a-InGaZnO (In:Ga:Zn = 1:4:1), O atom (bonded to 1 In and 2 Ga at 1.86 to 2.06 Å), quenched structure 3, no defects / r²SCAN with semicore states (remark: such values missed their lab check; a learned potential made the glass) / ¹⁷O quadrupole coupling constant (C_Q): 4.18 MHz
amorphous ZrSiO4, reaction Si-O + NH3 → Si-NH2 + H-O of one molecule with one Si-O bond, at one 1.68 Å bond picked as typical, with the attacked Si bonded to 4 O, and the leaving O to 2 Si and 1 Zr at angles of 87° and 123° to the bond / r²SCAN+rVV10 (remark: not checked against measurements; a learned potential made the glass; other bonds change too; the search is unsure in glasses with a metal) / relative energy ΔE of the reactant complex (free gas + empty glass = 0): -0.25 eV
initially adsorbate-free Al(110) slab with F added at an areal density of 1.1 nm⁻², recoil ejection of F from the surface, fluorine at the very top of the slab, attached through 1 F–Al bond, recoiling perpendicularly outward, 0 K, 0.90 nm² cell / PBEsol on r²SCAN geometries (remark: the same calculation in r2SCAN missed its lab check on differences between elements' cohesive energies) / vertical dissociation energy for removing a neutral fluorine atom at fixed geometry: 5.74 eV
gas-phase insertion Pt(MeCp)(CH3)3 + GeH2 → Pt(GeH2CH3)(MeCp)(CH3)2 / PBE0-D3(BJ)//ωB97X-D3(BJ) (remark: the same calculation in ωB97M-V missed its lab check on activation energies; part of the path wasn't followed, so the barrier may be higher) / activation enthalpy ΔH‡ at 298 K for the singlet pathway from isolated reactants: -35.1 kJ/mol
wurtzite AlN (P63mc), Ge on Al's site next to O on N's site, charge -1, spin 1/2, about C1 symmetry, nucleus: Al with 4 N at 1.88 to 1.90 Å, 5.15 Å from the atom with the most spin / HSE06 (remark: this charge is never the stable one) / quadrupole coupling constant C_Q(²⁷Al): 2.11 MHz / nuclear quadrupole coupling asymmetry η: 0.36 / site spin magnetisation (Voronoi-cell integration): 0.007 electrons / N_s↑ − N_s↓ in the atom's PAW sphere: 0.002 electrons / atomic p spin population ρ_p (PAW sphere): 0.002 electrons / d contribution to the site's PAW-sphere spin magnetisation: 0.001 electrons
oxidation of the Ge–Si bond in GeH(OH)₂-SiH₃ (a cluster model of SiGe) by aqueous H₂O₂ in the presence of HCl, 1 mol dm⁻³ preassociated etchant, 3 further water molecules treated explicitly, oxidation in more than one elementary step / ωB97M-V/SMD//B3LYP-D4 (remark: this method missed its lab check; ωB97M-V's barriers for Ge and SiGe are far above those from measured etch rates) / gas-phase electronic energy term in the Gibbs free energy barrier ΔG‡ at 25 °C: 89.9 kJ/mol / ΔΔG‡_solv (continuum model, 25 °C): -27.3 kJ/mol / zero-point component ΔE_ZPE of the Gibbs activation energy at 25 °C: -6.0 kJ/mol / finite-temperature enthalpy correction to the Gibbs free energy barrier (without ZPVE) at 25 °C: -1.2 kJ/mol / entropic contribution (−TΔS‡) to the Gibbs free energy of activation at 25 °C: 3.4 kJ/mol
aqueous hydrolytic cleavage of the Si–Si bond of SiH₃–SiH₃ by water, a molecular cluster model of silicon, in neat water with 2 additional explicit waters, direct route without adduct formation / LC-ωPBE-D3(BJ)/SMD//B3LYP-D4 (remark: this method missed its lab check) / G_rel of the reactant complex (RC) at 25 °C, with the infinitely separated reactants set to zero: 21.7 kJ/mol / relative free energy of the transition state with respect to the separated reactants, Si-O forms, Si-Si breaks and H transfers, 25 °C: 160.6 kJ/mol / G(product complex) − G(separated reactants) at 25 °C: -45.0 kJ/mol
As_Ga near the Al₂O₃/In₀.₅Ga₀.₅As(001) heterointerface on the cation-terminated face, interface 1, upper (001) surface of In₀.₅Ga₀.₅As, cation-terminated, adjoining Al₂O₃: site 6.5 Å within In₀.₅Ga₀.₅As, bonded to 4 As / HISS (remark: one site in one model; shallow levels aren't counted) / most stable defect charge state with the Fermi energy at the valence-band maximum of In₀.₅Ga₀.₅As: 1 e / q(E_F = E_CBM), In₀.₅Ga₀.₅As: 0.00 e
HF₂⁻ cleavage of Si-C in Si(OH)₃-C₆H₅(aq), a cluster model of a low-κ film as made or after plasma, plus 3 explicit H2O, etchant conc. 1 M, proceeding associatively / B3LYP-D4/C-PCM (remark: this method missed its lab check) / Gibbs free energy at 25 °C of the upper point relative to the lower point (points taken from the ωB97M-V barrier): 144.1 kJ/mol
Mg-Ti co-doped h-BN-like AlN (16.7% Mg, 16.7% Ti of cation sites), constrained to be planar, pinned to the wurtzite polymorph's (0001) surface mesh, biaxial in-plane strain of -3%, cation disorder from a single Al₃₂Mg₈Ti₈N₄₈ SQS / r²SCAN+rVV10 / mean Bader charge on Al atoms: 2.52 e / mean Bader charge on Mg atoms: 1.69 e / mean Bader charge on Ti atoms: 2.02 e / mean Bader charge on N atoms: -2.30 e
neutral hydrolysis of the Hf–N bond of Hf(OH)₃-NH₂ (a model cluster for the oxidized hafnium nitride surface) in water, hydrolytic cleavage in neat water with 3 additional explicit waters / r²SCAN-D4/SMD//B3LYP-D4 (remark: this method missed its lab check; the change with temperature is unreliable; the metal has fewer neighbors than in many solids, so may react far more easily than its film; the metal may hold too few waters; ωB97M-V's barriers on metals are below measured ones) / common logarithm of the transition-state theory (TST) rate per bond per second in pure water at 80 °C: 5.9 / common logarithm of the transition-state theory (TST) rate per bond per second in pure water at 160 °C: 7.1
ZnSe (F-43m) with 6.25% of the Zn atoms replaced by Ga (1.4×10²¹ cm⁻³), neutral dopants in a periodic supercell, undoped r2SCAN lattice parameters, without SOC / TASK on r²SCAN geometries (remark: not checked against measurements; its carriers are neither clearly free nor bound; the conduction band edge is ill-defined) / doping-induced shift of the lowest sublevel of the split conduction band edge (majority spin): -0.745 eV / share of spectral weight held by the lowest level resulting from the splitting of the majority-spin CBM: 54 % / shift ΔE of the second-lowest CBM-derived majority-spin level upon doping: 0.495 eV / spectral weight of the second-lowest level into which the conduction band edge splits, majority spin: 45 %
m-HfO₂, zirconium–titanium defect pair (ZrHf–TiHf), charge -2, spin 1, about C1 symmetry, nucleus: O with 3 Hf at 2.09 to 2.21 Å and 1 Ti at 2.26 Å, 2.26 Å from the atom with the most spin / PBEsol on HSE06 geometries / isotropic ¹⁷O HFCC: 1.55 MHz / uniaxial hyperfine constant b of the oxygen-17 nucleus (A∥ = a + 2b): -1.50 MHz / quadrupolar coupling constant χ of oxygen-17: 0.49 MHz / site spin magnetisation (Voronoi-cell integration): 0.040 electrons
a single W adatom on Mo(110) with Ru in a quarter of its top layer / transition-state theory on r²SCAN+rVV10 (remark: not checked against measurements; the added element's arrangement is assumed) / single-path hopping rate in the most favorable direction at 25 °C: 2.5e-08 s⁻¹ / single-path hopping rate in the most favorable direction at 100 °C: 0.00026 s⁻¹ / single-path hopping rate in the most favorable direction at 250 °C: 9.5 s⁻¹ / single-path hopping rate in the most favorable direction at 400 °C: 3200 s⁻¹
WBr₅ + HI → WBr₄I + HBr protolysis transition state in the gas phase, doublet reaction channel / ωB97X-D3(BJ) / d(W–Br) of the breaking bond: 2.65 Å / Mayer bond order of the breaking W–Br bond: 0.66 / d(H–I) of the breaking bond: 1.84 Å / Mayer bond order of the breaking H–I bond: 0.54 / length of the forming W–I bond: 2.84 Å / forming-bond W-I Mayer BO: 0.66
amorphous In-Zn oxide (In:Zn = 1:3), O atom (neighbours Zn at 1.94 Å (which has 3 O), Zn at 2.01 Å (4 O), Zn at 2.02 Å (4 O), Zn at 2.15 Å (4 O); 1.52 Å from the defect) at an O vacancy (charge +2; the missing O was bonded to 4 Zn; nearest metals Zn at 1.8 Å, Zn at 1.9 Å, Zn at 2.0 Å, Zn at 2.1 Å and Zn at 3.0 Å) / r²SCAN (remark: such values missed their lab check; a learned potential made the glass) / ¹⁷O quadrupole coupling constant (C_Q): 2.14 MHz / asymmetry parameter of the nuclear quadrupole interaction: 0.35
electron-induced ion-pair dissociation of gaseous Ge(GeH₃)Cl₃ into GeH₃⁺ and GeCl₃⁻ / CCSD(T)//ωB97X-D3(BJ) (remark: not checked against measurements) / 0 K thermochemical threshold energy: 7.08 eV
a single Ni adatom at a close-packed step of Au(100) / PBEsol (remark: the same calculation in r2SCAN+rVV10 missed its lab check on barriers) / E_a for hopping on the upper terrace: 1.126 eV / ledge diffusion barrier, hopping at the foot of the step: 0.712 eV / step-descent barrier by hopping, from the upper step edge: 1.347 eV / Ehrlich–Schwoebel barrier for hopping (step-descent saddle energy minus terrace saddle energy): 0.193 eV / energy barrier for an adatom at the upper step edge to descend by exchange with a step-edge atom: 0.339 eV / saddle-point energy for step descent by exchange relative to the terrace-diffusion saddle point: -0.815 eV
TiSi (Pnma), Ir migration by the vacancy mechanism, on Si's site, paired with a vacancy of Si, axes b < c < a / RPBE on r²SCAN geometries (remark: the same calculation in r2SCAN missed its lab check; an upper bound) / diffusion activation energy at constant vacancy concentration: 2.38 eV
α-Al₂O₃, zinc–yttrium defect pair (ZnAl–YAl), charge +1, spin 1, about C1 symmetry, nucleus: Al with 6 O at 1.83 to 2.01 Å, 1.89 Å from the atom with the most spin / HSE06 (remark: the isotropic part lacks core polarization) / aluminum-27 A-tensor principal value closest to zero: -11.5 MHz / intermediate-magnitude principal value of the ²⁷Al hyperfine tensor: -13.0 MHz / aluminum-27 A-tensor principal value with the largest magnitude: -13.6 MHz
Sb-doped rutile GeO₂ (P42/mnm) with 2.08% of the Ge sites substituted (7.5×10²⁰ cm⁻³), neutral dopants in a periodic supercell, undoped r2SCAN lattice parameters, without SOC / LAK on r²SCAN geometries (remark: the same calculation in HSE06 missed its lab check) / optical effective mass along the c axis (undoped host, rigid bands, same electron concentration): 0.360 m_e / optical mass tensor component normal to c for undoped host bands rigidly filled to the same electron density: 0.449 m_e
4H-SiC, sulfur–carbon defect pair (SC–CSi), 4H polytype, charge +1, spin 1/2, on the hexagonal site of C and the quasi-cubic site of Si, about Cs symmetry, nucleus: C with 4 Si at 1.88 to 1.90 Å, 4.38 Å from the atom with the most spin / r²SCAN on HSE06 geometries (remark: in a test radical the isotropic part was over 25% off the all-electron value) / ¹³C isotropic hyperfine parameter a_iso: 17.9 MHz / ¹³C anisotropic hyperfine parameter b (A∥ = a + 2b): 1.51 MHz
aqueous cleavage of the Ti-N bond of Ti(OOH)(OH)2-NHTi(OH)3 (a cluster model of titanium nitride in peroxide) by H2O2 (keeping its O-O bond), extra explicit waters: 3, etchant: 1 M, path: new group binds to the metal first / PBE0-D3(BJ)/SMD//B3LYP-D4 (remark: this method missed its lab check; in ωB97M-V/SMD it lies below a neighboring minimum, so is no barrier from that side; includes the metal's uptake of water; the metal may hold too few waters; forms with a further bridge, which can be much lower, were left out) / G_rel of the 2nd TS (H transfer, 25 °C, reference: reactants at infinite separation): 5.4 kJ/mol
aqueous [WF4(OH)2]²⁻, octahedral, triplet / ωB97M-V/SMD//B3LYP-D4 with 12 explicit outer waters / total IAO charge on the outer water molecules: -0.46 e
single Ag adatom on monolayer h-BN under 3% of biaxial tension / r²SCAN+rVV10 / nearest-neighbour distance to B at the saddle point for the most facile hop: 2.70 Å / height h at the TS of the most favorable hop, above the top atom of the clean surface: 2.68 Å / Bader charge at the saddle point of the lowest-barrier hop: 0.01 e / adatom spin moment magnitude (Hirshfeld) at the lowest-barrier hopping saddle point: 0.84 μ_B
interstitial H in amorphous In-Ti oxide (In:Ti = 5:1), 155-atom sample no. 2 / DD-PBE0 + transition-state theory with r²SCAN prefactors (remark: a learned potential made the glass; the activation energy is too high, to judge by measurements on In-Ga-Zn oxides) / activation energy E_a for diffusion of the defect with charge +1 between 100 and 400 °C: 1.50 eV / log₁₀(D₀ / cm² s⁻¹) for charge state +1, 100–400 °C: -0.3
N_O near the Al₂O₃/GaN(0001) interface, 4.7 Å into amorphous Al₂O₃ from interface 1 (Ga face, (0001), of GaN), site bonded to 3 Al / HSE06 (remark: one site in one model) / total spin moment in charge state -1: 0.00 μ_B / shortest bond distance from the N atom, to a neighbouring Al, charge state -1: 1.820 Å / IAO atomic charge of N for the defect in charge state -1: -1.12 e
a-InGaZnO (In:Ga:Zn = 3:2:1), In atom (bonded to 5 O and 1 H; to 5 O without the defect; 1.93 Å from the defect) at interstitial H (charge -1; as H on metal; nearest metals In at 1.8 Å, In at 1.9 Å, Ga at 2.9 Å, Ga at 3.0 Å and Ga at 3.1 Å) / HSE06 on r²SCAN geometries (remark: such values missed their lab check, which had only other elements; a learned potential made the glass; usually not the lowest form at this charge; includes a lasting rearrangement of the glass) / quadrupole coupling constant C_Q of ¹¹⁵In: 209 MHz
MgAl₂O₄ with an amorphous structure, one Ar atom, at one cell's bottleneck, in a ring of 3 Al, 3 Mg and 6 O atoms, centred 1.5 Å from the nearest atom of the undisturbed glass, closest contact Ar to Mg 2.57 Å, at the transition state / r²SCAN+rVV10 (remark: a learned potential made the glass; bonds of the glass change) / net Bader charge of the argon atom: -0.06 e / max. atomic displ. (host atoms): 1.13 Å / glass-network distortion energy ΔE_dist: 3.24 eV
otherwise clean Si₀.₅Ge₀.₅(001)(2×1) of an unrelaxed epilayer lattice-locked to silicon, −2.0% biaxial strain, reaction SiCl2* → SiCl* + Cl* (decomposition of an adsorbed fragment; the group's Cl moves to a surface Si atom that is two bonds from its site) bridging the two atoms of one dimer (Si and Si), 2.36 nm² surface cell / HSE06-D3(BJ)//r²SCAN+rVV10 (remark: not checked against measurements; one random arrangement of the alloy) / reaction energy: 0.11 eV / reaction energy for forming the product at the most favorable site found: 0.04 eV
Fe at the coincidence interface of Mo(110) with bcc Ta(110), one solute atom per 0.63 nm², matched at 9:8 surface cells, rotated by 19.5°, Ta strained by 1.1% and 1.1% / PBEsol (remark: the same calculation in r2SCAN missed its lab check; an idealized interface, with no sites tried inside the Ta; an atom of the conductor has entered the other material) / change in ideal work of separation per segregant atom, Rice-Wang thermodynamic model, segregant on the Mo fracture surface (negative if embrittling): 0.02 eV
Re_4/TiC(100) (clean surface), energetically best mounded or standing shape / r²SCAN+rVV10 / min. d(Re–Re), intracluster: 2.29 Å / minimum distance to surface C atoms: 1.95 Å / cluster net charge from Bader analysis: 0.91 e / Hirshfeld net spin population N↑ − N↓ of the cluster: 0.7 μ_B / energy to detach the cluster from the support with its shape held frozen (positive if bound): 11.42 eV